Simulation summary

Compound & Symmetry & Functional & Formation energy [eV per atom] \\
\hline
SrCa2NpN4 & Imma & r2SCAN & -1.3 \\
La5YP6 & #12 & r2SCAN+rVV10 & -1.8 \\